Computed values

| compound | space group | case | method | result |
|---|---|---|---|---|
| TiMoSi2 | Pmn21 | - | DFT-PBE | lattice constant a 3.964 Å; lattice constant b 6.064 Å; lattice constant c 4.854 Å; density 5.694 g/cm³; mean distance to the nearest neighbour 2.520 Å; shortest distance between two atoms 2.507 Å |
| BiSbTe₃ | - | tin-for-antimony substitution in a sheet, 1 out of 4 | DFT-PBEsol | lattice constant a 4.279 Å; lattice constant b 7.417 Å; height between the outermost atoms 7.479 Å; mean distance from the doped site to its 6 nearest neighbours 3.062 Å; change in area per atom -0.077 % |
| NiCu₂ | Immm | - | DFT-PBEsol | lattice constant a 2.483 Å; lattice constant b 3.524 Å; lattice constant c 7.467 Å; density 9.445 g/cm³; mean distance to the nearest neighbour 2.476 Å; shortest distance between two atoms 2.472 Å |
| ordered Ge₀.₂₅Si₀.₇₅C | P3m1 | - | DFT-PBE | lattice constant a 3.140 Å; lattice constant c 10.28 Å |
| HfSn3O8 | Cmmm | Sb substituting for Sn (site 1 of 2), 1 in 6 | DFT-r2SCAN | lattice constant a 6.777 Å; lattice constant b 6.793 Å; lattice constant c 6.460 Å; mean distance from the doped site to its 6 nearest neighbours 2.093 Å; change in volume per atom 1.290 % |
| Nb₃CN₂ | P6̄m2 | phosphorus-for-carbon substitution, 1 out of 4 | DFT-PBEsol | lattice constant a 2.992 Å; lattice constant c 8.674 Å; mean distance from the doped site to its 6 nearest neighbours 2.350 Å; change in volume per atom 3.486 % |
| C | Fd3̄m | substitutional phosphorus, 1 out of 32 | DFT-r2SCAN | lattice constant a 3.618 Å; mean distance from the doped site to its 4 nearest neighbours 1.714 Å; change in volume per atom 4.697 % |
| kesterite-type Ag₂ZnGeS₄ | - | indium-for-germanium substitution, 1 out of 4 | DFT-PBEsol | lattice constant a 5.637 Å; lattice constant c 10.66 Å; mean distance from the doped site to its 4 nearest neighbours 2.448 Å; change in volume per atom 1.516 % |
| ZnNi₂O₄ | I4₁/a | lithium-for-zinc substitution, 1 out of 4 | DFT-PBEsol | lattice constant a 5.774 Å; lattice constant c 8.059 Å; mean distance from the doped site to its 4 nearest neighbours 1.972 Å; change in volume per atom -1.023 % |
| PbSiC₂ | P4̄m2 | indium-for-lead substitution, 1 out of 8 | DFT-PBEsol | lattice constant a 3.342 Å; lattice constant c 4.881 Å; mean distance from the doped site to its 4 nearest neighbours 2.201 Å; change in volume per atom -0.636 % |
| ordered In₀.₅Ga₀.₅Te | R3̄m | - | DFT (LDA) | lattice constant a 4.175 Å; lattice constant c 20.55 Å |
| Cu₂ScN₂I | I4̄m2 | - | DFT-PBE | lattice constant a 4.044 Å; lattice constant c 10.79 Å; density 6.151 g/cm³; mean distance to the nearest neighbour 2.190 Å; shortest distance between two atoms 2.001 Å |
| Zr₂TiN₃ | P2/m | - | DFT-r2SCAN | lattice constant a 5.502 Å; lattice constant b 3.172 Å; lattice constant c 7.779 Å |
| AgHf2Sb3 | P-4m2 | Nb substituting for Hf, 1 in 8 | DFT-PBEsol | lattice constant a 3.935 Å; lattice constant c 8.463 Å; mean distance from the doped site to its 9 nearest neighbours 2.922 Å; change in volume per atom -1.044 % |
| ordered ZnSe₀.₅Te₀.₅ | P4̄m2 | - | DFT-PBEsol | lattice constant a 4.147 Å; lattice constant c 5.842 Å |
| TaNbO₅ | Pm | titanium-for-niobium substitution, 1 out of 4 | DFT-PBEsol | lattice constant a 3.837 Å; lattice constant b 3.850 Å; lattice constant c 6.758 Å; mean distance from the doped site to its 6 nearest neighbours 1.978 Å; change in volume per atom -0.671 % |